Simulation summary

formula  case  theory  remark  lowest harmonic frequency in the band [cm^-1]  highest harmonic frequency in the band [cm^-1]
Q³ α-cristobalite SiO2(101) surface (4.9 SiOH nm⁻²)  band of the O-H stretch of weakly hydrogen-bonded OH bonded to Si (the higher in wavenumber of 2 such; 2 modes per cell) at the reacting site before the step O-SiMe3* + Si2Cl6 → O-Si(SiCl3)Cl2* + SiMe3Cl (earlier: SiMe3(NMe2) binds at O-H and loses NMe2 as HNMe2; SiCl3 = trichlorosilyl), 1.6 nm² cell  r²SCAN+rVV10  such values missed their lab check in r2SCAN+rVV10  3743  3760